Calculated properties

DFT (r2SCAN) run on rhombohedral K2BaMo2O8 (R-3m), -1% uniaxial deformation along [1-100] finished: mean strain normal to the load axis = 0.306 %